DFT results

- Ca3OSe2 (space group C2/c): r²SCAN shifted to the HSE06 gap static refractive index n(0) 2.14, optical dielectric constant 4.57, n at 589 nm 2.23, optical birefringence (λ → ∞) 0.037, optical anisotropy Δn (589 nm) 0.048, Abbe value 17
- KTl2AsCl6 (space group R-3): r²SCAN + spin-orbit coupling electronic band gap at the r2SCAN+SOC level 3.53 eV
- Rb2HgZrCl6 (space group R-3): HSE06 hybrid DFT computed bandgap energy 3.1 eV
- NaAgCu2Se2 (space group P-3m1): r2SCAN meta-GGA Cu–Se nearest-neighbor distance 2.40 Å, Ag–Cu nearest-neighbor distance 2.80 Å, Na–Se nearest-neighbor distance 3.06 Å